First-principles data

[r2SCAN] alpha-SrSiO3 (C2/c): ΔE_f = -3.27 eV atom⁻¹ [measured: formation enthalpy -1601 kJ/mol (298 K)]
[r2SCAN] tetragonal Ba4Ca3 (I4/mmm): mass density = 2.80 g/cm3, E_coh = 2.04 eV atom⁻¹, DOS at E_F = 0.74 per eV per atom
[r2SCAN] (10-16) hexagonal CaPd2In surface (P63/mmc): E_vac − E_F = 3.38 eV
[r2SCAN+rVV10] monoclinic LiCa3Sn3 (C2/m): magnetic moment = 0.00 μB/atom